According to r²SCAN, Na4Cd3MoO8 (space group R-3m) has a number of electrons in occupied 4d states per Cd atom of 9.9, an occupied Cd 4d band centre relative to the VBM of -6.69 eV, a number of electrons in occupied 4d states per Mo atom of 3.4, an occupied Mo 4d band centre relative to the VBM of -4.46 eV, a number of electrons in occupied 2p states per O atom of 5.1 and an occupied O 2p band centre relative to the VBM of -2.21 eV.

According to r²SCAN, Ta3Zn3N (space group Fd-3m) has a number of electrons in occupied 5d states per Ta atom of 4.1, a DOS-weighted average of E − EF over occupied Ta 5d states of -2.73 eV, a number of electrons in occupied 3d states per Zn atom of 9.9, a DOS-weighted average of E − EF over occupied Zn 3d states of -7.66 eV, a number of electrons in occupied 2p states per N atom of 4.1 and a DOS-weighted average of E − EF over occupied N 2p states of -6.62 eV.

At the r²SCAN level, Nb2Rh6B (space group Fm-3m) shows a number of electrons in occupied 4d states per Nb atom of 3.9, a DOS-weighted average of E − EF over occupied Nb 4d states of -3.44 eV, a number of electrons in occupied 4d states per Rh atom of 8.2, a DOS-weighted average of E − EF over occupied Rh 4d states of -3.36 eV, a number of electrons in occupied 2p states per B atom of 2.4 and a DOS-weighted average of E − EF over occupied B 2p states of -5.47 eV.

According to r2SCAN+rVV10, C14H13NO5 (space group P-1) has a number of electrons in occupied 2p states per N atom of 1.9 and an occupied N 2p band centre relative to the VBM of -7.73 eV.